Simulation summary

Formula; Symmetry; Functional; Volume [Å³/atom]
tetragonal Fe25Ge12Ti11; P4/mmm; r2SCAN; 12
tetragonal CsInO2; P41212; r2SCAN+rVV10; 21
tetragonal Bi2OSe2; P4/nmm; optB86b-vdW; 24
CuTiMoO6; C2; r2SCAN; 11
KBiTeSe; R3m; r2SCAN+rVV10; 33
orthorhombic O6SnTi2; Pbcn; r2SCAN; 11
hexagonal B3BeTi2; P6/mmm; r2SCAN; 9
hexagonal HfInLuN; P63mc; PBEsol; 18